Calculated properties

At the DFT (r2SCAN) level, RuC₂ [No. 59] shows a density of states within about 0.2 eV of the Fermi energy of 0.615 states/eV per atom.

At the DFT (PBE) level, neutral interstitial gallium in Ga₂AlP₃ [No. 156] (36-atom simulation cell) (remark: doubtful) shows a net spin magnetic moment per cell of 0.097 μB and a highest spin magnetic moment among all atomic sites of 0.003 μB.